First-principles data

Na2H16SO12 [P-1], +0.75% biaxial strain in the (001) plane; r2SCAN+D3(BJ); strain-induced change in total energy 0.138 meV per atom; ⟨σ∥⟩ (tension positive) 0.422 GPa